Calculated properties

formula & functional & remark & result \\
\hline
La(111)/Ga2O3(100) (β-gallia structure) & r2SCAN+rVV10 & - & spacing 2.27 Å \\
Ru2B3 on c-BN(110) & DFT (r2SCAN) & - & interface energy 3.61 J/m² \\
AlGaAs2(100) [P-4m2] [zincblende (110)] contacted by NbP(001) [I41md] & r2SCAN+rVV10 with HSE06 band edges & this method failed a lab check: a barrier's change between two metals on one substrate & electron barrier 1.08 eV; hole barrier 0.67 eV \\
Sb2Te(0001) [P-3m1] grown on La(0001) [P63/mmc] & r2SCAN+rVV10 & - & work of separation 1.88 J/m²; shortest distance across 3.02 Å; contact potential 1.02 eV \\
NiAl(110)/N-terminated Ta2N(11−21) (ε-Fe2N type) & r2SCAN+rVV10 & - & work of separation 2.53 J/m²; work of adhesion (at most twice the metal's surface energy) 2.53 J/m²; contact angle 75 degrees; spacing 1.37 Å \\
1L-HfS2/1L-WSi2N4 & HSE06 with r2SCAN's spin-orbit shift & - & computed lower sheet's gap 2.730 eV; computed upper sheet's gap 2.007 eV \\
Ge2As2Te5(0001) [P-3m1]/SrY2O4(001) [Pnma] interface & r2SCAN+rVV10 with HSE06 band edges & - & valence offset (film less substrate) 2.03 eV; conduction offset (film less substrate) -2.82 eV \\
Ga on Si(001) & DFT (r2SCAN) & - & interface energy 0.93 J/m² \\